First-principles data

Formula	Symmetry	Case	Theory	Remark	Formation energy for E_F in the middle of the band gap [eV]
AuGaS2	#9	N(S), under growth conditions most conducive to the defect, on the 4a site at (0.26, 0.17, 0.77)	r2SCAN with HSE06 band edges	further charges may be stable	2.53
8H-SiC	-	Li(i), in the growth regime where the defect forms most readily	r2SCAN with HSE06 band edges	-	1.14